Computed values

* Pb3CdSn2Te4Se2 in Cmmm: PET-OMat-S (machine-learned potential) (remark: doubtful: the cell and its end members may not have kept one structure) alloy formation enthalpy from the Cmmm parent compounds Pb3CdSn2Te6 and Pb3CdSn2Se6 23.66 meV/atom